{"formula": "SiGe", "sg": "R3m", "case": "-1% biaxial strain in the (11-20) plane", "xc": "DFT-PBEsol", "remark": "doubtful: the gap is so narrow that the bands may be inverted", "me* [m0]": 0.28}
{"formula": "tetragonal MgTaNbO₆ (magnesium tantalum niobium oxide)", "sg": "P-42₁m", "xc": "DFT-PBEsol", "me* [m0]": 1.98}
{"formula": "monoclinic SnCSi₂O₈", "sg": "C2", "case": "(001) in-plane biaxial strain of -2.25%, no out-of-plane cell relaxation", "xc": "DFT-PBEsol", "me* [m0]": 0.64}
{"formula": "Ga2AlP3", "sg": "I-4m2", "xc": "DFT (LDA)", "remark": "doubtful", "me* [m0]": 0.35}
{"formula": "TiSiO4", "sg": "C2", "case": "+2% biaxial strain in the (001) plane", "xc": "MS2", "remark": "doubtful", "me* [m0]": 7.66}
{"formula": "monoclinic ordered In₀.₅GaAl₀.₅S₃", "sg": "Cm", "xc": "DFT-PBE", "me* [m0]": 0.16}
{"formula": "WMoTe4", "case": "sheet, +0.8% biaxial strain in its plane", "xc": "DFT (r2SCAN)", "me* [m0]": 0.37}
{"formula": "NaCl-type cesium iodide", "experimental value": "CsI (CsCl type, Pm-3m): electron mass 0.96 m_e (polaron mass)", "xc": "DFT (LDA)", "me* [m0]": 0.33}
{"formula": "InGaN2", "sg": "Cm", "case": "-2.25% biaxial strain in the (010) plane", "xc": "DFT-PBEsol", "me* [m0]": 0.08}
{"formula": "monoclinic ordered MgS₀.₇₅Te₀.₂₅", "sg": "Pm", "xc": "PW91", "me* [m0]": 0.23}
{"formula": "rhombohedral MnZrO₃ (manganese zirconium oxide)", "sg": "R3c", "case": "under biaxial strain of -1% in the (0001) plane", "xc": "DFT (r2SCAN)", "remark": "doubtful", "me* [m0]": 1.92}
{"formula": "monoclinic ordered W₀.₅Mo₀.₅O₃", "sg": "P2₁", "case": "under biaxial strain of -1% in the (001) plane", "xc": "DFT-PBEsol", "me* [m0]": 0.45}
{"formula": "trigonal ordered Cd₀.₅Hg₀.₂₅Zn₀.₂₅S", "sg": "P3m1", "case": "ordering with P3m1 symmetry, 30% of pairs unlike", "xc": "DFT-PBEsol", "me* [m0]": 0.08}
{"formula": "rhombohedral AgPS₂", "sg": "R-3", "xc": "DFT-PBEsol", "me* [m0]": 1.71}
{"formula": "monoclinic ordered Rb₀.₄K₀.₆Cl", "sg": "C2/m", "xc": "DFT-PBEsol", "me* [m0]": 0.38}
{"formula": "half-Heusler TaFeSb", "xc": "GLLB-SC", "me* [m0]": 0.37}
{"formula": "cubic ordered Si₀.₅Ge₀.₅O₂", "sg": "F-43m", "xc": "PBEsol+U", "me* [m0]": 0.59}
{"formula": "monoclinic ordered Mg₀.₂₅Cd₀.₇₅S", "sg": "Pm", "xc": "DFT-PBEsol", "me* [m0]": 0.16}
{"formula": "tetragonal ordered Hf₀.₅Ti₀.₅O₂", "sg": "I4₁md", "case": "under biaxial strain of +2.25% in the (001) plane", "xc": "DFT-PBEsol", "me* [m0]": 1.26}
{"formula": "monoclinic ordered YTa₀.₅Nb₀.₅O₄", "sg": "C2", "xc": "DFT-PBE", "me* [m0]": 3.28}
{"formula": "SrCaTi2O6", "sg": "I-42m", "xc": "DFT (r2SCAN)", "remark": "doubtful", "me* [m0]": 0.85}
{"formula": "cubic perovskite cesium lead tribromide", "case": "uniaxial strain ∥ [110]: -1.5%", "xc": "DFT (LDA)", "remark": "doubtful: the result may have an error that comes from the set-up or the analysis", "me* [m0]": 0.19}
{"formula": "tetragonal lead scandium niobate", "sg": "P4/mmm", "xc": "r2SCAN+rVV10", "remark": "doubtful", "me* [m0]": 0.45}
{"formula": "tetragonal Ba₂ZrPbO₆ (barium zirconium lead oxide)", "sg": "I4/m", "xc": "DFT-PBEsol", "me* [m0]": 0.37}